{"formula": "amorphous InGaZnO4 (a-InGaZnO4)", "case": "O atom (bonded to 2 In, 1 Ga and 1 Zn; 3.26 Å from the defect) at interstitial H (charge -1; as a hydroxyl; nearest metals Zn at 2.2 Å, Ga at 2.2 Å, Ga at 2.6 Å, Zn at 2.8 Å and In at 3.1 Å)", "xc": "HSE06 on r²SCAN geometries", "remark": "such values missed their lab check; a learned potential made the glass; metals trap two of the electrons, and in HSE06 such forms are almost never as stable as charge +1; includes a lasting rearrangement of the glass", "C_Q (e²qQ/h) of ¹⁷O [MHz]": -3.43}